DFT results

cobalt palladium germanide (CoPdGe4) (#166), under biaxial strain of -3% in the (0001) plane
functional: r2SCAN+rVV10
volume per atom: 15.9 A^3/atom